Crystal, Space group, Theory, ΔEf [eV per atom]
Li3BiSe4, "I4/mmm, No. 139", PET-MAD-S 1.6 (machine-learned potential), -0.73
BaAgLiSe2, "Cmme, No. 67", HSE06, -1.28